We ran r2SCAN + T-matrix and Boltzmann transport on the P_N defect in β-silicon nitride (6h N site, charge +1, 1 unpaired electron, no free-carrier scattering, 1e20 defects/cm³, averaged over directions) (remark: this method missed its lab check on dopants that give free carriers; the defect's scattering is probably a little low; leaves out scattering by the defect's spin or reorientation; this method makes the pure crystal's conductivity far too high) and found that its added thermal resistivity at 300 K is 8.0 m K/kW.